Computed values

Compound  Symmetry  System  Theory  Result  experimental value
Gd3CuO6  P-1  temperature: 300  Boltzmann equation in the hybrid HSE06  HSE06 mean relative line width of the phonon modes at 300 K from the Peierls-Boltzmann equation 2.63 %; relative coherence contribution to the lattice thermal conductivity at 300 K (BTE, HSE06) 12.49 %  -
TmOI  P4/nmm  temperature: 300  Boltzmann equation in the hybrid HSE06+D3  average lattice thermal conductivity at 300 K from the Boltzmann transport equation (HSE06) 6.53 W/m·K; lattice thermal conductivity along the least conductive direction at 300 K (BTE, HSE06) 0.90 W/m·K; κ_ph anisotropy ratio (max/min, 300 K, HSE06-BTE) 10.34; HSE06 mean relative line width of the phonon modes at 300 K from the Peierls-Boltzmann equation 1.42 %; relative coherence contribution to the lattice thermal conductivity at 300 K (BTE, HSE06) 1.37 %  -
orthorhombic BiWAsO₆  #38  -  r2SCAN with the gap of HSE06, with independent particles  extinction coefficient k of the film at 248 nm 0.27; refractive index n of the film at 248 nm 2.86  -
tetragonal Mg₂Pd₃Sb₄  #139  -  r2SCAN meta-GGA  formation energy per atom -0.32 eV/atom  -
orthorhombic YIrGe₂  #71  -  r2SCAN meta-GGA  shear modulus 61 GPa; tensile modulus 158 GPa  -
tetragonal Mn₂SiO₄  #122  -  r2SCAN meta-GGA  calculated density 3.92 g cm⁻³; E_compound − E_competing phases 9 meV per atom; cohesive energy of the solid 5.63 eV/atom  Mn2SiO4 (Pnma): density 4.129 g/cm³ (300 K)
LiTi3O6  C2/m  -  r2SCAN meta-GGA  calculated density 3.92 g cm⁻³; E_compound − E_competing phases 12 meV per atom; cohesive energy of the solid 6.42 eV/atom; electronic density of states at the Fermi level N(E_F) 0.22 per eV per atom  -
tetragonal Ba₂HfO₄  #139  -  HSE06 hybrid DFT  a-axis lattice thermal conductivity at 300 K (BTE, HSE06) 4.20 W/m·K; b-axis lattice thermal conductivity at 300 K (HSE06, phonon BTE) 4.20 W/m·K; c-axis κ_l at T = 300 K obtained by solving the BTE at the HSE06 level 3.13 W/m·K; Λ at κ_cum/κ_L = 0.5 (HSE06 phonon BTE, 300 K) 18.1 nm; average isotopically pure lattice thermal conductivity at 300 K (BTE, HSE06) 3.85 W/m·K; HSE06-BTE ratio of four-phonon to total scattering for heat-conducting modes at T = 300 K 17.7 %  -
orthorhombic Zr₆MnZn₅  #71  (100) facet, without spin polarization  r2SCAN meta-GGA  E_surf 1.81 J m⁻²  -
tetragonal Tb₄Se₅  #87  -  r2SCAN meta-GGA  bulk modulus K 67 GPa  -
orthorhombic Ba₂Ta₂O₇  #63  -  r2SCAN+rVV10  shear modulus 70 GPa; tensile modulus 174 GPa  -
tetragonal BaCu₂O₂  #141  -  HSE06 hybrid DFT  κ_ph at 300 K along the most thermally conductive direction, from the BTE at the HSE06 level 2.85 W/m·K  -
tetragonal FeSe  #129  without spin polarization  r2SCAN+rVV10  calculated E_gap 0.00 eV  -
monoclinic Cr₃Se₄  #12  -  r2SCAN meta-GGA  maximum local moment m_max 3.39 Bohr magnetons; net magnetization 0.83 T; magnitude of the spin polarisation of the Fermi-level density of states 100 %; energy of the lowest non-ferromagnetic order relative to the ferromagnetic state 22 meV per magnetic atom  ordered moment 4 μB (for Cr, 4.2 K, Cr I site)
Na5AsS4Br2  Amm2  -  a fit to the RPA's screening (on r2SCAN's bands)  inverse screening length 1.16 Å⁻¹  -
monoclinic Cu₂Ga₂Te₃S  #5  -  HSE06 hybrid DFT  calculated direct gap E_g^dir 1.45 eV; calculated density 5.61 g cm⁻³; E_compound − E_competing phases 29 meV per atom  -
Sr2BeO3  Cmce  -  HSE06 hybrid DFT  calculated E_gap 5.51 eV  -
hexagonal K₃Nb₈O₂₁  #193  -  r2SCAN meta-GGA  net spin moment 0.00 Bohr magnetons per atom  -
Be5Te3Se2  C2  gap: HSE06, wavelength: 292, thickness: 500  r2SCAN meta-GGA  calculated Kane energy at the minimum direct band gap 0.02 eV  -
tetragonal Zr₃Rh  #121  (110) facet  r2SCAN meta-GGA  WF 3.59 eV  -
orthorhombic BaAg₄Te₃  #63  (130) facet  r2SCAN+rVV10  E_surf 0.22 J m⁻²  -
ZnSb2O4  P42/mbc  -  HSE06 hybrid DFT  calculated direct gap E_g^dir 3.57 eV  -
rhombohedral HfTaC₂  #166  -  G0W0@r2SCAN  excited-electron lifetime at 2 eV from one-shot GW 10.5 fs; G0W0 electron inelastic mean free path at 2 eV 8.6 nm; G0W0 electron inelastic mean free path at 5 eV 1.83 nm; G0W0 hole lifetime at 2 eV 17.7 fs; inelastic mean free path (IMFP) of 2 eV holes from G₀W₀ 13.0 nm  -
alpha-Fe₂O₃  #167  -  PBEsol+DMFT at 600 K with no U on the anions, paramagnetic, at long wavelengths  n(ω→0) from DMFT 1.95  refractive index 3.01 (at 589 nm, 298 K)
BaZn2(AsO4)2  P21/c  -  r2SCAN meta-GGA  calculated density 4.36 g cm⁻³; E_compound − E_competing phases -26 meV per atom; cohesive energy of the solid 4.46 eV/atom  -
tetragonal MnNi₆As  #123  -  r2SCAN+rVV10  spectral bandwidth of optical hyperbolicity 0.00 eV; metric chroma (C*) 7; L* value 84; a* -3; b* 6; lowest principal plasma energy 4.17 eV  -
ThCr2Si2-type SrPd₂Sb₂  -  -  Meep, on r2SCAN  WGP ER (λ = 365 nm) 17.9 dB; TM transmittance of the wire-grid polarizer at 365 nm 63 %  -
tetragonal Pt₅Cu₂Sn  #123  -  r2SCAN, from the optical spectrum  plasma frequency of the Drude term 5.01 eV  -
orthorhombic Sr₂Si₅N₈  #31  -  r2SCAN+rVV10  calculated density 3.93 g cm⁻³; E_compound − E_competing phases -52 meV per atom; cohesive energy of the solid 5.88 eV/atom  -
rhombohedral Y₂Mn₅Co₁₂  #160  wavelength: 633, thickness: 10  r2SCAN meta-GGA  lowest principal plasma energy 3.02 eV; ω_p,mid/ω_p,max (principal values) 1; spectral reflectance at 633 nm 57 %; −ε′/ε″ (633 nm) 0.03; L* value 80; a* 1  -
tetragonal YPt₂Zn₄  #136  (301) facet  r2SCAN meta-GGA  WF 3.90 eV  -
monoclinic HfZr₃O  #12  -  r2SCAN meta-GGA  net spin moment 0.00 Bohr magnetons per atom  -